Simulation summary

## TiCoAl<sub>2</sub> in P4/mmm
SCAN results
remark: doubtful: it includes the strain energy of another functional's geometry
E<sub>f</sub>: -0.54 eV per atom

## cubic Cs<sub>3</sub>Sb
PET-OMat-S (machine-learned potential) results
E<sub>f</sub>: -0.34 eV per atom

## Ti<sub>3</sub>Ni<sub>5</sub> in Im-3m
r²SCAN results
remark: doubtful: it includes the strain energy of another functional's geometry
E<sub>f</sub>: -0.27 eV per atom

## Ag<sub>2</sub>HCl in R-3m
SevenNet-l3i5 (machine-learned potential) results
E<sub>f</sub>: 0.02 eV per atom

## YCrB<sub>2</sub> in P6<sub>3</sub>/mmc
GGA-PBE results
E<sub>f</sub>: -0.24 eV per atom

## TaSiC<sub>2</sub> in P3m1
r²SCAN results
remark: doubtful: it includes the strain energy of another functional's geometry
E<sub>f</sub>: -0.08 eV per atom

## Ti2N2Se in Cmc21
GGA-PBE results
remark: doubtful: it includes the strain energy of another functional's geometry
E<sub>f</sub>: -1.15 eV per atom

## CSi3O8 in Cmmm
PBE+D3(BJ) results
E<sub>f</sub>: -1.79 eV per atom